Computed values

Crystal & System & Theory & Remark & Relative energy of the transition structure (zero: neutral passivated defect alone + gaseous H2) [eV] \\
\hline
dangling bond on a Ga atom back-bonded to two As and one O, near the interface between Al2O3 and In0.5Ga0.5As(001) terminated by cations & 0.5 Å into the In0.5Ga0.5As from interface 2, the lower cation-terminated (001) face of In0.5Ga0.5As against Al2O3, total charge 0, reaction: among the atoms of Ga-H + H′2, a step that breaks In-H and H-H and forms Ga-H, In-O and H-H & HSE06 & one path at one site in one model; a more direct path may be much lower; not checked against measurements & 1.02 \\